| Compound | Space group | System | Method | Remark | Formation energy per atom [eV per atom] |
|---|---|---|---|---|---|
| TiNbC | P$\bar{3}$m1 | 2/2 superlattice | PBEsol+D3(BJ)-ATM | - | -0.60 |
| Zr3Cd | Pm-3n | - | r2SCAN | - | -0.10 |
| VMoWSi3C6 | P3m1 | 2 + 2 superlattice | r2SCAN | - | 0.10 |
| Zr$_2$FeZn | P4/mmm | - | r2SCAN | - | -0.20 |
| W3Au | Pm-3n | - | r2SCAN | - | 0.37 |
| CrFeIr$_6$ | Pmma | 2/2 superlattice | SevenNet-0 (machine-learned potential) | not the ground state | -0.17 |
| LaGaTeSe | Pm | 2/2 superlattice | vdW-DF-cx | doubtful: it includes the strain energy of another functional's geometry | -1.27 |
| BiInAsP | P3m1 | 3 + 3 superlattice | PBEsol | - | 0.08 |
| Ba$_2$PtCu | R3m | - | PBEsol | - | -0.42 |
| delafossite AgAlO$_2$ | R$\bar{3}$m | - | r2SCAN | - | -2.23 |
| Pt2CuAl3 | Cmmm | - | PET-OMat-S (machine-learned potential) | - | -0.72 |
| LaRh2Si2O | I4/mmm | - | TM | doubtful: it includes the strain energy of another functional's geometry | -1.51 |
| ordered Hf$_{0.5}$Ti$_{0.5}$Nb$_2$ | C2/m | 2/2 superlattice | PET-OMat-S (machine-learned potential) | doubtful: this method may have relaxed the cell to another structure than the given one | 0.05 |
| SnPtSSe$_3$ | Cm | - | RPA@r2SCAN | - | -0.47 |
| PdAgAuSe | Amm2 | 1 + 1 superlattice | TPSS | doubtful: it includes the strain energy of another functional's geometry | -0.02 |
| Y$_2$CuAgO$_4$ | P$\bar{6}$m2 | 1/1 superlattice | PBEsol | - | -2.37 |